Calculated properties

At the r2SCAN molecular dynamics level, the recoil ejection of GaCl3 from the surface of initially clean GaAs(110) surface with Cl added to a coverage of 8.9 × 10¹⁴ cm⁻² (T = 0 K, supercell area 1.35 nm², one trajectory following a 0.6829 eV outward normal recoil of the whole GaCl3 species, with its Ga atom 1.78 Å deeper than the topmost atom and 1 Ga–Cl bond to the surface) shows a backward pull on the GaCl3 unit 60.88 fs into the trajectory of 0.44 eV/Å, a backward pull on the GaCl3 unit 136.79 fs into the trajectory of 0.32 eV/Å, a backward pull on the GaCl3 unit 226.1 fs into the trajectory of 0.12 eV/Å, a backward pull on the GaCl3 unit 333.27 fs into the trajectory of 0.15 eV/Å and a backward pull on the GaCl3 unit 471.7 fs into the trajectory of 0.08 eV/Å.